Computed values

When an extra W atom in amorphous GeS2 (mean over cells' lowest sites) is calculated with HSE06 on r²SCAN geometries (remark: not checked against measurements; a learned potential made the glass; the guest binds to a flaw of the glass in some cells; charge or spin leaves the guest in some cells; an electronic state is unsure), the transition level above valence band (+1/0) is 0.50 eV. When an interstitial Ni in organosilicate glass (SiCOH), CH3/Si = 1/3 (ensemble mean over amorphous models, lowest-energy site in each) is calculated with r2SCAN (remark: not checked against measurements; the glass is a bond-switching model), the transition level above valence band (+2/+1) is 1.21 eV, the transition level above valence band (+1/0) is 3.44 eV and the transition level above valence band (0/-1) is 5.14 eV. We ran HSE06 on Li on Ga's site in zinc-blende GaP (F-43m) (remark: may be too deep) and found that its transition level above valence band (-1/-2) is 0.53 eV and its transition level below conduction band (-1/-2) is 1.73 eV. When H at an interstitial site paired with a substitutional As atom in diamond (C) (spin-polarized, total moment 1 μB at charge state +1 and 0 μB at charge state 0, not the lowest-energy structure but a metastable one at charge state +1) is calculated with r2SCAN (remark: the pair isn't bound at some charges; this method missed its lab check), the transition level above valence band (+1/0) is 1.49 eV and the transition level below conduction band (+1/0) is 2.87 eV. We ran HSE06 on Na substituting for Sb in stibnite Sb₂S₃ (Pnma, orthorhombic) (4c Wyckoff site, 6 S neighbors, mean distance 2.84 Å) (remark: a lower state may be missing) and found that its transition level above valence band (0/-2) is 0.59 eV and its transition level below conduction band (0/-2) is 1.24 eV. We ran DD-RSH-CAM on In substituting for Zn in ordered Mg₀.₅Zn₀.₅Se (P4̄m2, tetragonal) (ordered phase of the alloy) (remark: a lower state may be missing; a charge may not be stable; this method missed its lab check) and found that its transition level above valence band (+1/0) is 3.40 eV, its transition level below conduction band (+1/0) is 0.35 eV, its transition level above valence band (0/-1) is 3.46 eV and its transition level below conduction band (0/-1) is 0.29 eV. We ran dielectric-dependent range-separated hybrid r²SCAN on Pb on Se's site in free-standing monolayer 2H-MoSe2 (remark: the defect holds the carrier little better than the perfect sheet does; such values missed their lab check) and found that its transition level above valence band (-1/-2) is 2.53 eV, its transition level below conduction band (-1/-2) is -0.09 eV and its transition level relative to the vacuum level (-1/-2) is -3.46 eV. When Zr substituting for Al paired with Ti substituting for Al in wurtzite AlN (minimum-energy configuration at every charge state) is calculated with HSE06 (remark: not checked against measurements), the transition level above valence band (+1/0) is 4.07 eV, the pressure coefficient of the transition level's height above the valence band (+1/0) is 2 meV/GPa and the pressure coefficient of the transition level's depth below the conduction band (+1/0) is 42 meV/GPa. We ran r²SCAN with HSE06 band edges on Er substituting for Pb in antiferroelectric ZrPbO₃ (4h site, CN = 8 (O), d_avg = 2.73 Å) (remark: the host's gap is unsure; the carriers probably lie mostly on the host's atoms; the carriers may be the host's own; this method missed its lab check; 4f levels left out) and found that its transition level above valence band (+1/-1) is 3.52 eV and its transition level below conduction band (+1/-1) is 0.33 eV. We ran DD-r²SCAN on O at an interstitial site paired with H at an interstitial site in zinc blende Si₀.₅Ge₀.₅ (ordered alloy, total magnetic moment 0 μB for q = +1 and 1 μB for q = 0, metastable configuration for q = +1) (remark: one charge is never the lowest (negative U)) and found that its transition level above valence band (+1/0) is 0.68 eV and its transition level below conduction band (+1/0) is 0.42 eV. When Mo at an interstitial site in cubic Sc₂O₃ is calculated with G0W0@r²SCAN + r²SCAN relaxation energies (remark: a lower state may be missing; less sure for a partly filled d or f shell; the host's gap may be too narrow; not converged with the cell's size; not checked against measurements), the transition level above valence band (+1/0) is 4.35 eV. We ran DD-PBE0 on r²SCAN geometries on an extra W atom in hydrogenated amorphous silicon carbonitride (SiCN:H) with 39% H (mean over cells' lowest sites) (remark: not checked against measurements; the glass is a bond-switching model) and found that its transition level above valence band (+2/+1) is 1.69 eV and its transition level above valence band (+1/0) is 2.18 eV. We ran HSE06 on H at an interstitial site paired with a vacancy on the Si sublattice in alpha-quartz SiO₂ (P3₂21, trigonal) (spin-polarized, total moment 1 μB at charge state -2 and 0 μB at charge state -3, not the lowest-energy structure but a metastable one at charge state -2) (remark: one charge is never the lowest (negative U); an unsure charge correction) and found that its transition level above valence band (-2/-3) is 4.20 eV and its transition level below conduction band (-2/-3) is 3.63 eV. When Cl at an interstitial site in ordered In₀.₂₅Al₀.₇₅As (P4̄3m, cubic) (ordered phase of the alloy) is calculated with r²SCAN with HSE06 band edges (remark: a lower state may be missing), the transition level above valence band (+1/-1) is 0.96 eV and the transition level below conduction band (+1/-1) is 1.19 eV. We ran r²SCAN with HSE06 band edges on Zr substituting for Zn in ordered Mg₀.₂₅Zn₀.₇₅Se (P4̄3m, cubic) (ordered phase of the alloy) (remark: less sure for a partly filled d or f shell; the host's gap may be too narrow) and found that its transition level above valence band (+2/+1) is 1.46 eV, its transition level below conduction band (+2/+1) is 1.18 eV, its transition level above valence band (+1/0) is 2.40 eV and its transition level below conduction band (+1/0) is 0.23 eV. We ran DD-RSH-CAM on Rh substituting for Ca in fluorite CaF₂ (remark: less sure for a partly filled d or f shell; the carriers may be the host's own; a charge may not be stable; the host's gap may be too wide) and found that its transition level above valence band (+3/+2) is 2.25 eV and its transition level below conduction band (+3/+2) is 11.10 eV.